{"compound": "K2AuGaF6", "space_group": "C2/m", "method": "HLE17", "calculated band gap Eg [eV]": 4.09}